Calculated properties

We ran GGA-PBEsol on a neutral B interstitial defect in tetragonal uranium platinum carbide U2PtC2 (I4/mmm) (25-atom cell) and found that its largest shift of a host atom is 0.409 Å. When the neutral Al vacancy (site 5 of 5) in monoclinic Al5NAs4 (Cm) (50-atom cell) is calculated with r²SCAN, the largest shift of a host atom is 1.055 Å. We ran r²SCAN+D3(BJ) on a neutral H interstitial in WMo3Se7Te (Pm) (24-atom cell) and found that its largest shift of a host atom is 0.075 Å. When a neutral P interstitial in Ba3Sb2P (P-62m) (36-atom cell) is calculated with r²SCAN, the largest shift of a host atom is 0.368 Å.